When BiCdPt (F-43m) is calculated with r2SCAN meta-GGA, the net magnetic moment μ is 0.00 Bohr magnetons per atom. When BiSbO<sub>3</sub> (P2<sub>1</sub>/m) is calculated with r²SCAN+rVV10, the net magnetic moment μ is 0.00 Bohr magnetons per atom. When Al<sub>9</sub>Ir<sub>3</sub>Pa<sub>2</sub> (Cmcm) is calculated with DFT (PBEsol), the net magnetic moment μ is 0.13 Bohr magnetons per atom. When Bi2SnTe2F (P-3m1) is calculated with r2SCAN meta-GGA, the net magnetic moment μ is 0.00 Bohr magnetons per atom. We ran DFT (PBEsol) on titanium(III) oxide (P-4m2) and found that its net magnetic moment μ is 0.00 Bohr magnetons per atom. We ran DFT (PBEsol) on PdCaH<sub>2</sub> (P4/mmm) and found that its net magnetic moment μ is 0.00 Bohr magnetons per atom. We ran r²SCAN+rVV10 on SnRhPr (P-62m) (remark: 4f moments left out) and found that its net magnetic moment μ is 0.00 Bohr magnetons per atom. We ran r²SCAN+rVV10 on CuNa<sub>2</sub>CsO<sub>2</sub> (I4/mmm) and found that its net magnetic moment μ is 0.00 Bohr magnetons per atom. We ran r²SCAN+rVV10 on CsI3 (Pnma) and found that its net magnetic moment μ is 0.00 Bohr magnetons per atom. We ran r²SCAN+rVV10 on CsSbTe<sub>2</sub> (R3m) and found that its net magnetic moment μ is 0.00 Bohr magnetons per atom. When Re<sub>3</sub>Se<sub>4</sub>Cl (P-1) is calculated with r²SCAN+rVV10, the net magnetic moment μ is 0.00 Bohr magnetons per atom. When ZnKHF<sub>2</sub> (P4/mmm) is calculated with r²SCAN+rVV10, the net magnetic moment μ is 0.00 Bohr magnetons per atom.